At the r2SCAN+SOC level, AlBaSr$_{2}$ (space group #99) (cell parameters taken from Sr$_{2}$CaAl) shows a density of states N(E) averaged over approximately E$_{F}$ ± 0.2 eV of 0.796 states/eV per atom.

At the BEEF-vdW level, CuAgBa$_{2}$ (space group #160) (-2% biaxial strain parallel to (11$\bar{2}$0)) shows a density of states N(E) averaged over approximately E$_{F}$ ± 0.2 eV of 0.739 states/eV per atom, a mean Fermi speed of 3.471 10⁵ m/s, a strain energy E$_{s}$ of 3.103 meV atom⁻¹ and a direction-averaged in-plane stress σ$_{ip}$ (positive for tension) of -0.588 GPa.